Calculated properties

Within r2SCAN+rVV10, La2Mg7 in P-3m1 is found to have a G-modulus of 25 GPa and an elastic modulus (E) of 61 GPa.
Cu$_3$Co$_3$Te$_2$O$_{12}$ in I2$_1$3 was studied in r2SCAN+U, where its G-modulus equals 60 GPa and its elastic modulus (E) equals 160 GPa.
Within r2SCAN+U, Ca10AlTi8NbSi10O50 in P-1 is found to have a G-modulus of 75 GPa and an elastic modulus (E) of 189 GPa.
Within r2SCAN meta-GGA, Cu$_3$NbO$_4$ in Pnma is found to have a G-modulus of 17 GPa and an elastic modulus (E) of 45 GPa.
Be8Al8RuSi7N24 in P1 was studied in r2SCAN meta-GGA, where its G-modulus equals 149 GPa and its elastic modulus (E) equals 364 GPa.
Within r2SCAN+rVV10, magnesium hafnate in R3c is found to have a G-modulus of 98 GPa and an elastic modulus (E) of 248 GPa.
Gd2CuO4 in I4/mmm was studied in r2SCAN meta-GGA, where its G-modulus equals 69 GPa and its elastic modulus (E) equals 181 GPa.
Na2Mg(CO3)2 in R-3 was studied in r2SCAN meta-GGA, where its G-modulus equals 41 GPa and its elastic modulus (E) equals 105 GPa.
RuMo$_7$S$_{16}$ in Amm2 was studied in r2SCAN+rVV10, where its G-modulus equals 36 GPa and its elastic modulus (E) equals 88 GPa.
Within r2SCAN meta-GGA, GdMg in P4/mmm is found to have a G-modulus of 24 GPa and an elastic modulus (E) of 61 GPa.
Within r2SCAN+rVV10, Gd$_2$Ni$_2$Sn in Immm is found to have a G-modulus of 38 GPa and an elastic modulus (E) of 101 GPa.
Within r2SCAN+rVV10, Pb$_{31}$FeSe$_{32}$ in Pm$\bar{3}$m is found to have a G-modulus of 30 GPa and an elastic modulus (E) of 77 GPa.